Ti2Nb3W5Si8N22 (space group P-6m2); r²SCAN; chroma C*: 2; redness a*: 2; yellowness b*: -1; share of sunlight that a flat surface absorbs: 69 %; reflectance at 555 nm: 26 %; contrast of the reflectance between polarisations at 555 nm: 9 points
strontium magnesium cobalt hydride SrMgCoH6 (space group P4/nmm, #129); r²SCAN; chroma C*: 17; lightness L*: 43; redness a*: 7; yellowness b*: 16; least plasma energy over polarisations: 1.00 eV; ratio of the second-greatest to the greatest of the three principal plasma energies: 0.98